Calculated properties

## underdense amorphous InGaZnO₄ of density 5.24 g/cm³, O atom (bonded to 1 Ga and 2 Zn; 3.05 Å from the defect) at interstitial H (charge -1; as a hydroxyl; nearest metals Zn at 2.5 Å, In at 2.7 Å, Zn at 2.7 Å, Ga at 3.0 Å and Zn at 3.2 Å)
LAK on r2SCAN geometries results
remark: such values missed their lab check; a learned potential made the glass; metals trap two of the electrons, and in HSE06 such forms are almost never as stable as charge +1; includes a lasting rearrangement of the glass; the sign means little, as η is near 1
¹⁷O QCC (C_Q): 4.48 MHz